Simulation summary

compound & system & theory & remark & result \\
\hline
non-crystalline Ga$_2$O$_3$ & O atom (bonded to 3 Ga; 3.46 Å from the defect) at an O vacancy (charge 0; the missing O was bonded to 3 Ga; nearest metals Ga at 1.3 Å, Ga at 1.8 Å, Ga at 1.9 Å, Ga at 3.2 Å and Ga at 3.4 Å) & r2SCAN & such values missed their lab check; a learned potential made the glass; includes a lasting rearrangement of the glass & ¹⁷O quadrupole coupling C_Q (eQV_zz/h) 6.14 MHz; EFG asymmetry parameter η 0.26 \\
low-density amorphous InGaZnO$_4$ (4.75 g/cm³) & O atom (bonded to 1 In and 2 Ga at 1.86 to 2.05 Å), pristine, quenched model 1 & HSE06 on r2SCAN geometries & such values missed their lab check; a learned potential made the glass & ¹⁷O quadrupole coupling C_Q (eQV_zz/h) 6.13 MHz \\
a-In–Ga–Zn–O with cation ratio In:Ga:Zn = 2:1:1 & O atom (bonded to 1 In, 1 Ga and 2 Zn; 2.91 Å from the defect) at an O vacancy (charge 0; the missing O was bonded to 1 Ga and 2 Zn; nearest metals Ga at 1.6 Å, Zn at 1.6 Å, Zn at 2.8 Å, Zn at 3.0 Å and Zn at 3.3 Å) & r2SCAN & such values missed their lab check; a learned potential made the glass & ¹⁷O quadrupole coupling C_Q (eQV_zz/h) 1.86 MHz; EFG asymmetry parameter η 0.66 \\
amorphous indium gallium oxide with an atomic In:Ga ratio of 2:1 & O atom (bonded to 3 In; 3.55 Å from the defect) at an O vacancy holding one H (charge -1; as H on metal; the missing O was bonded to 3 In and 1 Ga; nearest metals In at 1.7 Å, Ga at 2.2 Å, In at 2.2 Å, Ga at 2.5 Å and Ga at 3.5 Å) & r2SCAN & such values missed their lab check; a learned potential made the glass; metals trap two of the electrons, and in HSE06 such forms are almost never as stable as charge +1; the sign means little, as η is near 1 & ¹⁷O quadrupole coupling C_Q (eQV_zz/h) 3.29 MHz; EFG asymmetry parameter η 0.90 \\
a-In–Ga–Zn–O with cation ratio In:Ga:Zn = 1:1:2 & O atom (bonded to 2 In and 2 Zn; 3.07 Å from the defect) at an O vacancy (charge +2; the missing O was bonded to 1 In and 3 Zn; nearest metals In at 2.1 Å, Zn at 2.3 Å, Zn at 2.5 Å, Zn at 2.8 Å and Ga at 3.4 Å) & HSE06 on r2SCAN geometries & such values missed their lab check; a learned potential made the glass & ¹⁷O quadrupole coupling C_Q (eQV_zz/h) -3.01 MHz \\
amorphous indium gallium oxide with an atomic In:Ga ratio of 1:5 & O atom (bonded to 3 Ga; 3.94 Å from the defect) at interstitial H (charge +1; as a hydroxyl; nearest metals Ga at 2.3 Å, Ga at 2.4 Å, Ga at 2.5 Å, In at 3.1 Å and In at 3.2 Å) & r2SCAN & such values missed their lab check; a learned potential made the glass & ¹⁷O quadrupole coupling C_Q (eQV_zz/h) 4.93 MHz; EFG asymmetry parameter η 0.55 \\
a-In–Ga–Zn–O with cation ratio In:Ga:Zn = 3:1:1 & O atom (bonded to 2 In, 1 Ga and 1 Zn; 2.83 Å from the defect) at an O vacancy holding one H (charge +1; as H on metal; the missing O was bonded to 3 In; nearest metals In at 2.1 Å, In at 2.1 Å, In at 2.1 Å, Ga at 3.5 Å and In at 3.8 Å) & LAK on r2SCAN geometries & such values missed their lab check; a learned potential made the glass & ¹⁷O quadrupole coupling C_Q (eQV_zz/h) 2.35 MHz \\
amorphous In-Ga-Zn oxide (In:Ga:Zn = 5:1:3) & O atom (bonded to 3 In and 1 Zn at 2.00 to 2.18 Å), defect-free, quenched sample 2 & r2SCAN with semicore states & such values missed their lab check; a learned potential made the glass & ¹⁷O quadrupole coupling C_Q (eQV_zz/h) 2.19 MHz \\
amorphous In-Ga-Zn oxide (In:Ga:Zn = 1:3:2) & O atom (bonded to 2 Ga and 1 Zn at 1.83 to 2.04 Å), defect-free, quenched sample 3 & r2SCAN & such values missed their lab check; a learned potential made the glass; the sign means little, as η is near 1 & ¹⁷O quadrupole coupling C_Q (eQV_zz/h) -4.63 MHz; EFG asymmetry parameter η 0.96 \\
a-In–Ga–Zn–O with cation ratio In:Ga:Zn = 5:1:6 & O atom (bonded to 1 In and 3 Zn; to 2 In and 2 Zn without the defect; 2.62 Å from the defect) at an O vacancy (charge +2; the missing O was bonded to 1 In and 3 Zn; nearest metals Zn at 1.8 Å, Zn at 2.4 Å, Zn at 2.5 Å, Zn at 2.9 Å and In at 3.2 Å) & HSE06 on r2SCAN geometries & such values missed their lab check; a learned potential made the glass & ¹⁷O quadrupole coupling C_Q (eQV_zz/h) -3.62 MHz \\
amorphous indium gallium oxide with an atomic In:Ga ratio of 1:2 & O atom (bonded to 2 In and 2 Ga; 2.59 Å from the defect) at interstitial H (charge -1; as a hydroxyl; nearest metals Ga at 2.3 Å, Ga at 2.6 Å, Ga at 2.7 Å, In at 2.8 Å and Ga at 3.1 Å) & r2SCAN & such values missed their lab check; a learned potential made the glass; metals trap two of the electrons, and in HSE06 such forms are almost never as stable as charge +1; includes a lasting rearrangement of the glass & ¹⁷O quadrupole coupling C_Q (eQV_zz/h) -3.70 MHz; EFG asymmetry parameter η 0.34 \\
a-In–Ga–Zn–O with cation ratio In:Ga:Zn = 1:2:1 & O atom (bonded to 2 Ga and 1 Zn; 2.70 Å from the defect) at an O vacancy (charge +2; the missing O was bonded to 1 In and 2 Ga; nearest metals In at 1.8 Å, Ga at 2.1 Å, Ga at 2.9 Å, Zn at 3.2 Å and Ga at 3.3 Å) & LAK on r2SCAN geometries & such values missed their lab check; a learned potential made the glass & ¹⁷O quadrupole coupling C_Q (eQV_zz/h) 5.02 MHz \\